First-principles data

Crystal; Space group; Theory; Bulk modulus B [GPa]
Al2TeS2; I41md, tetragonal; r2SCAN+rVV10; 33
KYPd6Se8; Pm-3; DFT (r2SCAN); 82
Ca6Ni16Si7; R3m; DFT (r2SCAN); 118
potassium hafnium selenide KHf5Se8; C2/m, monoclinic; DFT (r2SCAN); 52
intermetallic Ta17Zn5; P2/m, monoclinic; DFT (PBEsol); 176
intermetallic Mg8InBi6; R-3, rhombohedral; r2SCAN+rVV10; 41
intermetallic Pd3Hg; P63/mmc, hexagonal; DFT (r2SCAN); 155
lutetium sulfide Lu2S3; R-3m, rhombohedral; r2SCAN+D4; 33
intermetallic La4Ni3Pt; Pmm2, orthorhombic; DFT (r2SCAN); 63
Y4Ga2O9; P21/c; DFT (r2SCAN); 135
BaLa5AlO2Te; P4/mmm, tetragonal; r2SCAN+rVV10; 65
intermetallic Ir4Cu; P-3m1, trigonal; DFT (r2SCAN); 321
yttrium silicide Y5Si4; Pnma, orthorhombic; DFT (r2SCAN); 78
mercury hafnium nitride Hg3Hf6N4; R-3m, rhombohedral; DFT (r2SCAN); 170
copper niobium molybdenum sulfide CuNbMo2S6; Pnma, orthorhombic; r2SCAN+rVV10; 86
orthorhombic PdS2; Pbca; r2SCAN+rVV10; 53
platinum germanide Pt5Ge2; C2/c, monoclinic; DFT (r2SCAN); 193
intermetallic Ni2PdPt6; P-31m, trigonal; DFT (r2SCAN); 238
zinc titanium oxide Zn2Ti3O8; P4332, cubic; DFT (r2SCAN); 140
intermetallic CaLa2Cu6; P6/mmm, hexagonal; DFT (r2SCAN); 67
AlSbO4; Pna21; r2SCAN+rVV10; 227
TiNb2B6; P6/mmm; DFT (r2SCAN); 286
BiIn2O2F5; Pnma, orthorhombic; r2SCAN+rVV10; 87
BeMoN2; P63mc; DFT (r2SCAN); 291
LiMg7V15PO32; P1, triclinic; r2SCAN+U; 168
Na3Ru4O12; R-3; DFT (r2SCAN); 74
hafnium zirconium nitride Hf2ZrN4; I-42d, tetragonal; DFT (r2SCAN); 209
intermetallic HfV3WOs; R3m, rhombohedral; DFT (r2SCAN); 237
Mg32TeSe25S6; P-6m2, hexagonal; DFT (PBEsol); 66
SnGe4; I41/a; r2SCAN+rVV10; 66
TlIn2Ga2O6(AsO4); R-3, rhombohedral; r2SCAN+rVV10; 160
strontium lutetium hafnium sulfide SrLu2Hf4S12; P-31m, trigonal; DFT (r2SCAN); 30